{"compound": "(11-20) HgIn4P4S surface", "space_group": "R3m", "system": "film 8.3 angstroms in thickness", "method": "revTPSS", "remark": "doubtful: it includes the strain energy of another functional's geometry", "surface energy per unit area [J/m2]": 0.47}
{"compound": "MgCd4Se5", "space_group": "Cm", "system": "(010) surface, 4.3 Å film", "method": "HSE12s", "remark": "doubtful: it includes the strain energy of another functional's geometry", "surface energy per unit area [J/m2]": 0.30}
{"compound": "(10-10) La2Ir surface", "space_group": "P-3m1", "system": "film 10.9 angstroms in thickness", "method": "vdW-DF", "surface energy per unit area [J/m2]": 1.04}
{"compound": "(110) La3CuO6 surface", "space_group": "P2/m", "system": "film 9.5 angstroms in thickness", "method": "LDA", "remark": "doubtful: it includes the strain energy of another functional's geometry", "surface energy per unit area [J/m2]": 0.92}